## cleavage of the Si–Si bond in the Si cluster model SiH2(SiH3)-SiH3 by aqueous F⁻, 1 M etchant, 4 more waters treated explicitly, associative channel
r²SCAN-D4/SMD//B3LYP-D4 results
remark: this method missed its lab check
G(product complex) − G(separated reactants) at 25 °C: -17.0 kJ mol⁻¹

## the aqueous cleavage of the Si-H bond of SiH(OH)2-H by OH⁻, 3 further explicit waters, etchant at 1 mol/L, associative path
PBE0-D3(BJ)/SMD//B3LYP-D4 results
remark: this method missed its lab check
G(product complex) − G(separated reactants) at 25 °C: -93.6 kJ mol⁻¹

## Si-O bond breaking in SiF3-OSi(CH3)3 by water attack in aqueous solution, as a cluster model of a silylated oxide or low-k film, pure water, 3 explicit water molecules added, via the associative pathway
LC-ωPBE-D3(BJ)/SMD//B3LYP-D4 results
remark: this method missed its lab check
G(product complex) − G(separated reactants) at 25 °C: 22.5 kJ mol⁻¹

## Si-C cleavage by HF2⁻(aq) in SiF3-CH2Si(OH)3 (cluster model for SiC or SiCO), 1 M etchant, 3 more waters treated explicitly, associative channel
ωB97M-V/SMD//B3LYP-D4 results
remark: this method missed its lab check
G(product complex) − G(separated reactants) at 25 °C: -140.1 kJ mol⁻¹